Calculated properties

silver copper rhodium fluoride Ag₂CuRhF₆ [P2₁/c] by r2SCAN meta-GGA → energy offset between the first and second valence bands 0.00 eV
Cd3SeS2 [Fdd2] by r2SCAN+rVV10 → energy offset between the first and second valence bands 0.00 eV
calcium indium nitride Ca₃InN₃ [Cmcm] by r2SCAN meta-GGA → energy offset between the first and second valence bands 0.12 eV
bismuth zinc platinum oxide Bi₂ZnPtO₆ [P2₁/c] by r2SCAN meta-GGA → energy offset between the first and second valence bands 0.00 eV
BaSr(SeO₄)₂ [R-3] by r2SCAN meta-GGA → energy offset between the first and second valence bands 0.00 eV
CuPdSbS3 [P212121] by r2SCAN meta-GGA → energy offset between the first and second valence bands 0.00 eV
Fr2TlLaI6 [Fm-3m] by r2SCAN+rVV10 → energy offset between the first and second valence bands 0.70 eV
potassium hafnium tin sulfide K₂HfSnS₄ [P2/m] by r2SCAN+rVV10 → energy offset between the first and second valence bands 1.80 eV
potassium silver phosphide K₅AgP₂ [P6₃/mmc] by r2SCAN+rVV10 → energy offset between the first and second valence bands 0.00 eV
C9H10N4O [P-1] by r2SCAN+rVV10 → energy offset between the first and second valence bands 0.06 eV
RbPdIO₆ [P312] by r2SCAN meta-GGA → energy offset between the first and second valence bands 0.23 eV
cesium cerium silver selenide CsCeAgSe₃ [P2₁/m] by r2SCAN+rVV10 → energy offset between the first and second valence bands 0.33 eV
gold scandium selenide AuScSe₂ [R-3m] by r2SCAN+rVV10 → energy offset between the first and second valence bands 0.00 eV
Ac₂O₂Te [I4/mmm] by r2SCAN meta-GGA → energy offset between the first and second valence bands 0.00 eV
Li₃AtBr₂ [Cc] by r2SCAN+rVV10 → energy offset between the first and second valence bands 0.21 eV
K2NaSbCl6 [P21/c] by r2SCAN+rVV10 → energy offset between the first and second valence bands 0.00 eV
ZrS2Br12 [R-3m] by r2SCAN+rVV10 → energy offset between the first and second valence bands 0.03 eV
cesium thallium silver bromide CsTlAg₂Br₄ [I222] by r2SCAN+rVV10 → energy offset between the first and second valence bands 0.49 eV
(NH4)2Zn(H2P2O7)2·2H2O [P-1] by r2SCAN+rVV10 → energy offset between the first and second valence bands 0.07 eV
Na₂TlBO₃ [Pmmn] by r2SCAN meta-GGA → energy offset between the first and second valence bands 0.00 eV
potassium cadmium scandium bromide KCdScBr₆ [P-31c] by r2SCAN+rVV10 → energy offset between the first and second valence bands 0.00 eV
Ca₅GeSb₂ [Pnma] by r2SCAN+rVV10 → energy offset between the first and second valence bands 0.12 eV
HgZnSe2 [P-4m2] by r2SCAN+rVV10 → energy offset between the first and second valence bands 0.00 eV
FrCu₂ICl₂ [P2₁/m] by r2SCAN+rVV10 → energy offset between the first and second valence bands 0.11 eV